Computed values

Compound; Space group; System; Functional; Remark; Result
the reaction RuO3* → RuO2* + O* on Ru(0001) precovered with 5.9 N per nm²; -; 1.02 nm² cell; rev-vdW-DF2; -; "r(Ru···O) of the scissile bond in the transition structure 2.33 Å; magnitude of the imaginary frequency at the transition state in the rigid-slab approximation 214 cm-1; q_Bader(ads) at the TS -0.95 e; zero-point energy correction to the forward activation energy -0.02 eV"
a-InGaZnO₄ cooled at a rate of 3 × 10¹² K/s; -; "In atom (neighbours O at 2.15, 2.16, 2.19, 2.19, 2.26 and 2.35 Å; nearest metal In at 3.30 Å; 4.85 Å from the defect) at an O vacancy (charge +1; the missing O was bonded to 1 In, 1 Ga and 2 Zn; nearest metals In at 1.7 Å, Ga at 2.0 Å, Zn at 2.3 Å, Zn at 2.6 Å and Ga at 3.5 Å)"; LAK on r2SCAN geometries; "not checked against measurements; a learned potential made the glass; the isotropic part lacks core polarization; this form is never the stable one in HSE06"; "isotropic part of the ¹¹⁵In hyperfine tensor 45.4 MHz; ¹¹⁵In HFCC (smallest-magnitude principal component) 44.8 MHz; ¹¹⁵In hyperfine coupling tensor principal component (intermediate in magnitude) 45.1 MHz; principal ¹¹⁵In hyperfine coupling constant of greatest magnitude 46.4 MHz"
an isolated pair of neutral Sc and Tc atoms; -; lowest electronic state found, head-on collision, by centre-of-mass energy; scalar-relativistic MP2; "not checked against measurements; far from CCSD(T), as second order isn't enough"; "closest-approach distance at 1 eV 1.511 Å; closest-approach distance at 3 eV 1.469 Å; closest-approach distance at 10 eV 1.371 Å; closest-approach distance at 30 eV 1.221 Å"
one Pt atom on free-standing monolayer 1H-WSe2 with two neighbouring Se vacancies in the upper face; -; -; rev-vdW-DF2 on r2SCAN+rVV10 geometries; "the same calculation in r2SCAN+rVV10 missed its lab check; the path crosses beside the opening"; "ETS (through-sheet penetration, free atom = 0) -1.68 eV; energy difference between the penetration transition state and an adatom on the pristine sheet, positive if the transition state is higher 0.98 eV"
zinc-blende BP; F-43m; O on P's site, neutral, 1 unpaired electron; PBEsol (partly with r2SCAN force constants) + T-matrix and Boltzmann transport; "the same calculation in r2SCAN missed its lab check; leaves out scattering by the defect's spin or reorientation; from a small supercell, whose images affect the defect strongly"; "κL at 300 K with 1 × 10¹⁷ defects/cm³ 495 W/m-K; lattice component of the thermal conductivity at 300 K with 1 × 10¹⁸ defects per cm³ 487 W/m-K; lattice thermal conductivity at 300 K for a defect concentration of 1 × 10¹⁹ cm⁻³ 426 W/m-K; 300 K lattice thermal conductivity at a defect density of 1E20 cm-3 238 W/m-K; κph (T = 300 K, n_def = 1 × 10²¹ cm⁻³) 83.2 W/m-K"
α-antimony(III) telluride; -; C replacing Sb, with the pure elements as reservoirs; HSE; "an unsure finite-size correction; not checked against measurements"; "formation energy (EF = Eg/2) 4.33 eV; thermodynamically stable charge state at EF = E_VBM + Eg/2 0.00 e; formation energy in the +1 charge state with the Fermi level at the valence band maximum 4.21 eV; formation energy in the 0 charge state with the Fermi level at the valence band maximum 4.33 eV; formation energy in the -1 charge state with the Fermi level at the valence band maximum 4.59 eV"
aqueous cleavage of the Sn-O bond of Sn(OH)3-OGa(OH)2(H2O) (a cluster model of an oxide of In, Ga, Zn or Sn, such as IGZO or ITO) by HF with H3O⁺; -; 3 further explicit waters, etchant at 1 mol/L, its parts already together, a path on which the metal first binds the new group; r2SCAN-D4/SMD//B3LYP-D4; "this method missed its lab check; includes the metal's uptake of water; the metal may hold too few waters; forms with a further bridge, which can be much lower, were left out"; "ΔG of the reactant complex vs. separated reactants (25 °C) -90.7 kJ mol⁻¹; G(TS1) − G(separated reactants) for Sn–F formation at 25 °C -57.8 kJ mol⁻¹; ΔG(INT1) at 25 °C relative to separated reactants (scissile bond intact, incoming non-water ligand coordinated to the metal) -120.5 kJ mol⁻¹; second-intermediate free energy referenced to the free reactants (bond not yet broken, entering group other than water bonded to the metal, 25 °C) -72.4 kJ mol⁻¹; ΔG‡ for Sn-O bond cleavage via TS3 measured from the separated reactants at 25 °C -68.7 kJ mol⁻¹; product-complex free energy at 25 °C, referenced to the free reactants -114.7 kJ mol⁻¹"
polar orthorhombic (Pca21) ZrO2 with Y on 6.25% of the cation sites, Ti on 3.12% of the cation sites and compensating vacancies on 1.56% of the O sites; -; stress-free, one quasi-random Zr29Y2TiO63 cell; DFT-LDA; -; "⟨ε^S⟩, static relative permittivity 26.1; κ along the long axis a (static, fixed strain) 21.6; εb at fixed strain (static) 26.8; static relative permittivity εr along the polar c-axis at constant strain 29.9"
Si(OEt)4 adsorbed on bare anatase TiO2(101); -; coverage 0.52 per nm², reacted: split into SiC6H15O3 (on O and Ti) and C2H5O (on Ti), 1 Si-O bond opened; RPBE-D3//r2SCAN+rVV10; "not checked against measurements; other products may be lower"; reactive adsorption energy E_ads vs. gas-phase adsorbate (more negative = stronger binding) -1.97 eV
surface-mediated loss of the CH₃NC(CH₃)NCH₂ ligand, Co(CH₃NC(CH₃)NCH₂)* → Co* + CH₃NC(CH₃)NCH₂*, on Al/Co-terminated CoAl(110); -; -; optB88-vdW//rev-vdW-DF2; "this method puts whole depositions too far uphill; the program warned about an electronic state"; ΔE_rxn (species adsorbed separately) 0.00 eV
Ta(NtBu)(NEtMe)3 adsorbed on bare Cu(111); -; coverage 0.67 per nm², intact; r2SCAN+rVV10; -; "shortest Ta-Cu bond length between adsorbate and surface 2.87 Å; shortest N-Cu bond length between adsorbate and surface 2.06 Å; largest Δr(Ta–N) upon adsorption 0.240 Å; largest Δr(C–N) upon adsorption 0.025 Å; largest Δr(C–H) upon adsorption -0.010 Å"
wurtzite GaN doped with Zn on 6.25% of cation sites and charge-compensated by vacancies on 2.08% of the N sites; -; stress-free, one quasi-random Ga45Zn3N47 cell, single domain; GGA-PBEsol; not checked against measurements; "elastic tensor component C11 316 GPa; elastic tensor component C12 122 GPa; elastic tensor component C13 89 GPa; elastic tensor component C33 352 GPa; elastic tensor component C44 83 GPa"
orthorhombic hafnium disilicide; Cmcm; Si-on-Hf antisite defect; PBEsol + dilute-defect thermodynamics; not checked against measurements; "apparent activation energy of defect formation at 300 °C in the perfectly stoichiometric compound 1.68 eV; effective formation energy at 300 °C with 0.2 at.% excess Hf 4.16 eV; effective formation energy at 300 °C with 0.2 at.% excess Si 0.44 eV"
gas-phase dissociative ionization e⁻ + ZnMeCl → ZnMe + Cl⁺ + 2 e⁻; -; -; ωB97M-V//ωB97X-D3(BJ); not checked against measurements; thermochemical threshold at 0 K 17.69 eV
hydrogen interstitial defect in a-In-Zn-O, In/Zn = 5/1; -; 174-atom sample no. 5, Fermi level at the conduction band minimum, against ½H2; HSE06 (relaxed in HSE06); "a learned potential made the glass; the activation energy is too high, to judge by measurements"; E_f + Em (lowest formation energy, long-range migration barrier), q = +1 -0.22 eV
wurtzite gallium(III) nitride; P6₃mc; interstitial F atom, net spin 0 μB at charge +1 and 1 μB at charge 0; r²SCAN; "one charge is never the lowest (negative U); one vibration describes it poorly; from an extrapolated curve; such values missed their lab check"; "Huang-Rhys parameter for charge state +1, from the relaxed geometry of charge state 0 36; Huang-Rhys parameter for charge state 0, from the relaxed geometry of charge state +1 97"
amorphous mixed oxide of indium, gallium and zinc in the atomic proportions 4:2:3; -; "In atom (neighbours O at 2.15, 2.17, 2.18, 2.20, 2.22 and 2.25 Å; nearest metal Zn at 2.98 Å; 4.58 Å from the defect) at interstitial H (charge 0; as H on metal; nearest metals Zn at 1.8 Å, Ga at 2.6 Å, Zn at 2.8 Å, In at 2.8 Å and In at 3.1 Å)"; HSE06 on r2SCAN geometries; "a learned potential made the glass; the structure isn't a minimum in HSE06; this method's Ga and In couplings were 30 to 70% too small in two measured radicals; the isotropic part lacks core polarization; this form is never the stable one in HSE06"; "isotropic part of the ¹¹⁵In hyperfine tensor 49.2 MHz; ¹¹⁵In HFCC (smallest-magnitude principal component) 44.0 MHz; ¹¹⁵In hyperfine coupling tensor principal component (intermediate in magnitude) 44.5 MHz; principal ¹¹⁵In hyperfine coupling constant of greatest magnitude 59.1 MHz"
amorphous HfO2; -; one Kr atom, at one cell's lowest site, centred 2.45 Å from the nearest atom of the undisturbed glass, closest contact Kr to O 2.68 Å, at rest; r2SCAN+rVV10; a learned potential made the glass; "krypton partial charge from Bader analysis 0.01 e; maximum host-atom displacement 0.29 Å; glass strain energy 0.41 eV"
B1 magnesia; -; Au replacing Mg, charge +1, 2 unpaired electrons, no free-carrier scattering, 1e20 defects/cm³, 300 K, relaxation-time approximation; HSE06 (partly with r2SCAN force constants) + T-matrix and Boltzmann transport; "the same calculation in r2SCAN missed its lab check on dopants that give free carriers; the defect's scattering is probably a little low; leaves out scattering by the defect's spin or reorientation"; "phonon frequency at 50% cumulative lattice thermal conductivity 7.1 THz; phonon mean free path ℓ at which the normalised accumulated κ is 50% 21 nm"
isolated Mg⁰–Mo⁰ atom pair; -; lowest electronic state found, head-on collision, by centre-of-mass energy; scalar-relativistic MP2; not checked against measurements; "closest-approach distance at 1 eV 2.207 Å; closest-approach distance at 30 eV 1.293 Å; closest-approach distance at 100 eV 0.992 Å; closest-approach distance at 1000 eV 0.501 Å; closest-approach distance at 3000 eV 0.3298 Å"
amorphous SiO₂ with 4.1 OH/nm²; -; band of the O-H stretch of OH bonded to Si (one mode per cell) at the reacting site after the step O-H* + O-Hf(NEtMe)3* → (O)2Hf(NEtMe)2* + HNEtMe (earlier: Hf(NEtMe)4 binds at O-H and loses NEtMe as HNEtMe), 1.5 nm² cell; GGA-PBEsol; "not checked against measurements; one small patch, and a learned potential made the glass; the product may have lower forms; rough, from few k-points"; infrared intensity per cell, sum of the two in-plane polarizations 340 km/mol
amorphous mixed oxide of indium, gallium and zinc in the atomic proportions 1:2:1; -; O atom (bonded to 3 In and 1 Zn at 2.10 to 2.20 Å), defect-free, quenched sample 3; r2SCAN with semicore states; "such values missed their lab check; a learned potential made the glass"; ¹⁷O quadrupole coupling C_Q (eQV_zz/h) -2.93 MHz
adsorbed H₂O₂ on an isolated S-deficient MoS₂ monolayer, one out of every 16 upper-face S atoms being absent; -; coverage 0.72 per nm², intact; r2SCAN+rVV10; at best metastable, as a reacted form is lower in r2SCAN+rVV10; "shortest donor-H-to-acceptor distance in O-H···S hydrogen bonds from the adsorbate 2.60 Å; largest Δr(O–H) upon adsorption 0.005 Å; largest change in oxygen-oxygen bond length on adsorption 0.001 Å"
MgF₂ (110); -; reaction Mg* + TMEDA(g) → Mg(TMEDA)* (TMEDA = tetramethylethylenediamine) at a top Mg atom (originally bonded to 5 F), 1.58 nm² cell; RPBE//r2SCAN+rVV10; not checked against measurements; ΔE_rxn for the ligand-uptake step -0.18 eV